Calculated properties

compound, space group, method, vacuum work function [eV]
(30-31) KAg3Au2 surface, "P6/mmm, No. 191", r2SCAN, 3.59